Simulation summary

tetragonal Ti3ScP2 in I4mm
functional: r²SCAN
average DOS within approximately ±0.4 eV of the Fermi level: 0.736 states/eV per atom